Computed values

scandium niobate (space group C2/m, #12), electrons by HSE06+SOC → Seebeck coefficient at 900 K (doping 1e+18 per cm³) -656 μV/K, Seebeck coefficient at 900 K (doping 1e+19 per cm³) -458 μV/K, Seebeck coefficient at 900 K (doping 1e+20 per cm³) -264 μV/K, Seebeck coefficient at 900 K (doping 1e+21 per cm³) -95 μV/K
cesium hydrogen selenate (space group P21/c, #14) by HSE → electronic permittivity 2.38, refractive index 1.54, birefringence 0.039, reflectance below the gap 0.045, electronic polarisability 9.29 Å³ per formula unit
barium orthovanadate (space group R-3m, #166), O 1s core level, reference: IrO2, in space group 136 by r²SCAN → binding energy from the valence band top 527.63 eV, binding energy shift -2.37 eV, initial state part of the shift -3.73 eV, screening part of the shift 1.36 eV
PdGeS (space group Pca21, #29) by HSE06+SOC → undoped Seebeck coefficient (a, 300 K) -332 μV/K, undoped Seebeck coefficient (a, 600 K) -207 μV/K, undoped Seebeck coefficient (a, 900 K) -159 μV/K, undoped Seebeck coefficient (b, 300 K) -116 μV/K, undoped Seebeck coefficient (b, 600 K) -57 μV/K, undoped Seebeck coefficient (b, 900 K) -31 μV/K
monoclinic scandium oxyfluoride (space group P21/c, #14) by r²SCAN → strongest infrared line 391 cm-1, strongest infrared line's intensity 726 km/mol, total infrared intensity 2249 km/mol, highest polar longitudinal frequency 733 cm-1
antiperovskite Mn3SnN (space group Pm-3m, #221) by r²SCAN → mean on site force constant (Mn) 121 N/m, mean on site force constant (Sn) 121 N/m, mean on site force constant (N) 169 N/m
AgAuGa2O4 (silver gold gallium oxide) (space group P-6m2, #187), at 300 K by r²SCAN → median free path (heat carriers) 49 nm, median speed (heat carriers) 2.9 km/s, median lifetime (heat carriers) 18 ps
Li2BeCl4 (lithium beryllium chloride) (space group Pnma, #62) by r²SCAN → electronic permittivity 2.73, ionic permittivity 4.87, refractive index 1.65, birefringence 0.020, reflectance below the gap 0.061, electronic polarisability 11.5 Å³ per formula unit
CaRuF6 (space group P312) by r²SCAN → mean phonon frequency (Ca) 217 cm-1, mean phonon frequency (Ru) 271 cm-1, mean phonon frequency (F) 290 cm-1
KH4F5 (space group I41/a, #88) by r²SCAN → mean on site force constant (K) 45 N/m, mean on site force constant (H) 216 N/m, mean on site force constant (F) 220 N/m
Ba6Mn5O15 (barium manganese oxide) (space group R32, #155) by r²SCAN+U and HSE06 → largest shear thickness coupling k2 1.0 %, largest clamped film e31f 0.36 C/m², largest harvesting figure 0.98 GPa
MgMnV(PO4)2F2 (space group P-1, #2), at 300 K by r²SCAN+U → frequency below which heat is carried (50%) 86 cm-1, frequency below which heat is carried (90%) 246 cm-1